Computed values

beta-cristobalite silicon(IV) oxide (space group I$\bar{4}$2d); MACE-MPA-0 (machine-learned potential); total energy with respect to the rutile-type structure -207.7 meV/atom
anatase-type tin(IV) oxide (space group I4$_{1}$/amd); WC (remark: doubtful: it includes the strain energy of another functional's geometry); total energy with respect to the rutile-type structure 75.22 meV/atom